Computed values

[r²SCAN+rVV10] LuClAt2 in R3m (remark: doubtful): average electron effective mass = 0.52 m_0